Computed values

At the r²SCAN level, CoBiS in Pmn2_1, orthorhombic (+1.5% biaxial strain parallel to (010)) shows a lowest optical phonon at the zone centre (negative if imaginary) of 83.16 cm⁻¹.

At the PET-OMAD-S+D3(BJ) (machine-learned potential) level, Na2BrCl in P4/mmm, tetragonal ((1+1) SL) shows a volume of 22.8 Å³ per atom.